Calculated properties

PBEsol gives neutral interstitial hafnium in HfRaS₃ in Pm (30-atom host supercell) (remark: doubtful: the moment doesn't fit the electron count, so bands are partly filled on this k-mesh) a calculated largest energy gap near the Fermi level of 0.297 eV and a calculated occupied-unoccupied gap of 0.000 eV. DD-RSH-CAM predicts that the neutral rubidium vacancy (site 1 of 3) in FrRb₃Te₂ in P4̄m2 (24-atom host supercell) has a calculated largest energy gap near the Fermi level of 2.370 eV, a total magnetization of the cell of 1 Bohr magnetons and a maximum local spin moment of 0.158 Bohr magnetons.